We ran HSE06 on r2SCAN geometries on 3C-SiC (F-43m) with V on 6.25% of the Si sites (3.0×10²¹ cm⁻³) (periodic array of neutral dopants, at the undoped r2SCAN lattice, site symmetry -42m, no spin-orbit coupling) (remark: not checked against measurements; another form is close in energy, and other methods may prefer it) and found that its theoretical average energy of the spin-majority V d gap state, referenced to the valence-band maximum is 0.59 eV, its theoretical low-energy edge of the majority-spin vanadium d level in the forbidden gap, referenced to the valence band top is 0.54 eV, its theoretical upper edge of the majority-spin V d in-gap level relative to the VBM is 0.68 eV, its occupancy of the majority-spin V d-like gap state is 100 % and its vanadium share of the majority-spin V d band in the band gap is 71 %.